DFT results

PBEsol gives aluminum on the zinc site in rhombohedral ZnZrO3 (zinc zirconate) [R3c, No. 161] (substituted fraction x = 1/8) a length of lattice vector a of 5.301 angstrom, a c of 14.31 angstrom, a mean dopant-site bond length (CN = 3) of 1.876 angstrom and a relative change in volume per atom of -0.006 %. PBE predicts that the (100) surface of Nb2As3P [C2/m] (4.6 Å film) has a calculated band gap of 0.00 eV. r2SCAN predicts that the (11-20) surface of In4NPAs2 [R3m] (10.2 Å film) (remark: doubtful: it includes the strain energy of another functional's geometry) has an E_surf of 0.39 J m⁻². RPBE predicts that monoclinic Mg6Al2ScGaO12 [Pm, No. 6] (remark: doubtful: it includes the strain energy of another functional's geometry) has a ΔH_f of -2.44 eV/atom. PBEsol gives the neutral oxygen vacancy (site 2 of 2) in orthorhombic Li4GeO4 (lithium orthogermanate) [Cmcm, No. 63] (supercell size: 36 atoms) a calculated largest eigenvalue gap in the neighborhood of the Fermi level of 3.100 eV and a calculated energy gap between occupied and unoccupied states of 3.100 eV. WC gives a (010) slab of orthorhombic TiAl2 intermetallic [Cmmm, No. 65] (12.1 Å slab) a N(E) within ~0.2 eV of E_F of 0.469 states/eV per atom. PBE predicts that a (100) slab of tetragonal RhNiAs (rhodium nickel arsenide) [P4/nmm, No. 129] (3.6 Å slab) has a workfunction of 4.78 eV. PBEsol gives orthorhombic AgInSn intermetallic [Amm2, No. 38] a ΔH_f of -0.01 eV/atom.